Calculated properties

PET-OMat-S (machine-learned potential) gives the point defect Pd_Ni[0] in PdNiSi [P31m, No. 157] (27-atom supercell, elemental reference states) a defect formation energy of 0.0 eV. GGA-PBEsol predicts that ordered Al1.25In0.75O3 [P1, No. 1] (remark: doubtful: it includes the strain energy of another functional's geometry) has an energy of mixing from In2O3 and Al2O3 in the Pbcn structure of 18.66 meV/atom.